First-principles data

Formula; Symmetry; Method; Result
YPSe4; P-1; r2SCAN+rVV10; "hole mass (at 4° from the normal to the ac plane) 0.86 m_e; hole mass (at 8° from c) 1.8 m_e; hole mass (at 8° from the normal to the bc plane) 4.5 m_e"
Ba₃GeS₅; I4/mcm, No. 140; r2SCAN+rVV10; "hole mass (in the ab plane) 1.1 m_e; hole mass (along c) 0.51 m_e"
Mg₂TaPt₃Sb₃; Cc, No. 9; r2SCAN; "hole mass (at 2° from c) 0.23 m_e; hole mass (along b) 0.60 m_e; hole mass (at 2° from the normal to the bc plane) 1.2 m_e"
Na₂MgNpS₄; P2/m, No. 10; r2SCAN; "hole mass (at 5° from a) 2.1 m_e; hole mass (along b) 2.1 m_e; hole mass (at 5° from the normal to the ab plane) 15 m_e"
GaCr₅Se₈; C2/m, No. 12; r2SCAN; "hole mass (at 17° from [10−1]) 0.51 m_e; hole mass (along b) 2.0 m_e; hole mass (at 23° from [101]) 4.8 m_e"
CsSb₄O₆Br; P6/mmm, No. 191; r2SCAN+rVV10; "hole mass (in the ab plane) 1.2 m_e; hole mass (along c) 2.0 m_e"
Cs₂Rb₃KBr₆; C2/m, No. 12; r2SCAN+rVV10; "hole mass (along a) 3.2 m_e; hole mass (along b) 4.6 m_e; hole mass (normal to the ab plane) 5.2 m_e"
Mg₂HfZrN₄; P2/m, No. 10; r2SCAN; "hole mass (along c) 0.85 m_e; hole mass (along b) 0.86 m_e; hole mass (normal to the bc plane) 0.90 m_e"